Simulation summary

formula  system  theory  remark  result
O vacancy close to the o-Hf₀.₅Zr₀.₅O₂(100)/a-Al₂O₃ heterointerface  5.9 Å from interface 1 on the o-Hf₀.₅Zr₀.₅O₂ side, site with 1 Hf and 2 Zr neighbours  TASK  one site in one model; the defect moves or rebonds away from this site; the same calculation in HSE06 missed its lab check  defect charge transition energy (+2/0) above the valence band edge of orthorhombic Hf₀.₅Zr₀.₅O₂ 4.20 eV
V_O–H complex near the o-Hf₀.₅Zr₀.₅O₂(100)/a-SiO₂ interface  1.9 Å into the a-SiO₂ from interface 1  TASK  one site in one model; a metastable level in HSE06; the same calculation in HSE06 missed its lab check  defect charge transition energy (0/-1) above the valence band edge of orthorhombic Hf₀.₅Zr₀.₅O₂ 1.94 eV